Computed values

| Compound | Symmetry | Functional | Vibrational free energy (50 K) [meV/atom] | Vibrational free energy (100 K) [meV/atom] | Vibrational free energy (200 K) [meV/atom] | Vibrational free energy (298 K) [meV/atom] | Vibrational free energy (600 K) [meV/atom] | Vibrational free energy (1000 K) [meV/atom] |
|---|---|---|---|---|---|---|---|---|
| tetragonal ScNi$_4$As$_2$ | P4$_2$/mnm, no. 136 | DFT-r2SCAN | 35 | 32 | 16 | -10 | -134 | -356 |
| PbTe2 | Pa-3 | r²SCAN+rVV10 | 11 | -1 | -41 | -93 | -296 | -626 |
| sulvanite-type copper tantalum sulfide | - | DFT-r2SCAN | 38 | 34 | 16 | -11 | -137 | -363 |
| tetragonal Zn$_2$SeS | P-4m2, no. 115 | DFT-r2SCAN | 33 | 30 | 11 | -18 | -149 | -382 |
| trigonal HgCdSe$_2$ | P3m1, no. 156 | r²SCAN+rVV10 | 18 | 9 | -23 | -67 | -245 | -541 |
| MnSe2O5 | Pbcn | r²SCAN+U | 63 | 61 | 48 | 28 | -69 | -255 |
| MgHgSe2 | P21/m | r²SCAN+rVV10 | 24 | 17 | -9 | -47 | -205 | -475 |
| RbLiLa2Se4 | Cmcm | r²SCAN+rVV10 | 25 | 19 | -6 | -42 | -196 | -460 |
| F6 Na2 U1 | P-3 | r²SCAN+U | 43 | 40 | 26 | 3 | -110 | -318 |
| 6H-perovskite Ba$_3$CoSb$_2$O$_9$ | - | r²SCAN+U | 55 | 53 | 39 | 18 | -87 | -282 |
| orthorhombic strontium selenate | Cmcm, no. 63 | DFT-r2SCAN | 68 | 66 | 53 | 32 | -66 | -250 |
| rhombohedral Ag$_6$ZrF$_{12}$ | R-3, no. 148 | DFT-r2SCAN | 32 | 27 | 4 | -28 | -171 | -419 |